DFT results

Ni3Sn3Sb (Cm), biaxially strained by +0.5% in the (100) plane by PET-OMat-S (machine-learned potential) → energy relative to the unstrained cell 0.510 meV/atom, mean in-plane stress, positive in tension 0.830 GPa
PtCu (P4mm), -3% uniaxial strain along [100] by MEAM (force field) → volume 13.5 Å³ per atom
β-Pt2Si, [1-100] axis strained uniaxially by +3% by PBEsol → mean transverse strain -1.270 %
cubic Li2S by PBEsol (remark: doubtful) → elastic constant C11 86.08 GPa, elastic constant C12 20.69 GPa, Poisson's ratio (Hill average) 0.187, longitudinal speed of sound in a polycrystal 7.196 km/s
SrZrPd2Sb2 (R3m) by LAK → volume 25.7 Å³ per atom
ScGaO3 (R32), biaxially strained by -1.2% in the (0001) plane by r2SCAN → energy relative to the unstrained cell 3.963 meV/atom, mean in-plane stress, positive in tension -5.013 GPa
Sr2TiNbS6 (P4/mmm) by SevenNet-0 (machine-learned potential) → elastic constant C44 14.81 GPa
Y2ScGaN4 (R3m) by PBEsol → hole mass (harmonic mean over directions) 0.584 m_e, shear modulus (Hill average) 80.44 GPa, Young's modulus (Hill average) 211.0 GPa, elastic constant C11 324.1 GPa, elastic constant C12 138.7 GPa
WTe2, 2D sheet, uniaxially strained in-plane by +1.6%, normal to a shortest lattice vector, remaining dimensions unchanged by r²SCAN+rVV10 → ionization potential 4.91 eV
Ti2ZrCN2 (P3m1), [1-100] axis strained uniaxially by -2% by r2SCAN → mean transverse strain 0.464 %
Ca2CuO3 (Immm), sheared by +1.2% between the [001] and [100] axes by PBEsol → density of states within about 0.2 eV of the Fermi level 0.117 states/eV per atom, energy relative to the unstrained cell 0.266 meV/atom, shear stress 0.574 GPa
GeSiO4 (P-421m) by SevenNet-0 (machine-learned potential) → volume 8.8 Å³ per atom